Si2GeSn in R3m by GGA-PBEsol => electronic density of states near the Fermi level (within about 0.2 eV) 0.071 states/eV per atom
ScNb3 in P2/m by GGA-PBEsol => electronic density of states near the Fermi level (within about 0.2 eV) 1.327 states/eV per atom